Computed values

## orthorhombic GdH$_3$NiO$_7$S (Pnma, No. 62)
r2SCAN+U results
magnitude of e²qQ/h at the Ni site: 23.9 MHz
highest Ni NQR frequency: 12.3 MHz
EFG V$_{zz}$ (S): -1.07 ×10²¹ V/m²
sulfur electric field gradient (EFG) asymmetry parameter: 0.30
magnitude of e²qQ/h at the S site: 1.79 MHz
highest S NQR frequency: 0.910 MHz

## orthorhombic molybdenum trioxide (Cmcm, No. 63)
r2SCAN+rVV10 results
mean Mo Bader volume: 9.0 Å^3
mean O Bader volume: 13.4 Å^3

## monoclinic Mg$_2$MnO$_8$P$_2$ (P2$_1$/c, No. 14)
r2SCAN+U results
stiffness coefficient c$_{11}$: 168 GPa
stiffness coefficient c$_{12}$: 59.9 GPa
stiffness coefficient c$_{13}$: 57.9 GPa
stiffness coefficient c$_{22}$: 131 GPa
stiffness coefficient c$_{23}$: 41.7 GPa
stiffness coefficient c$_{33}$: 103 GPa

## monoclinic Ge$_2$HgNpO$_8$ (C2/m, No. 12)
r²SCAN results
net spin moment: 0.00 μB per atom